DFT results

DFT (PBEsol) predicts that monoclinic La2Pd2SnZn (Pc) (+2.4% (100) biaxial strain, out-of-plane dimension fixed) has an average nearest-neighbour interatomic distance of 2.748 angstrom, a shortest La–neighbor distance in the first coordination shell of 3.034 angstrom and a maximum distance from La to its first-shell neighbors of 4.050 angstrom.